Computed values

DD-RSH-CAM run on rhombohedral AlF3, Ba at the Al position (remark: this charge state isn't settled) finished: nearest-neighbour distance d_NN of Ba (neighbour: F), charge -1 = 2.34 angstrom, Δr(Ba) from the lattice site, q = -1 = 0.43 angstrom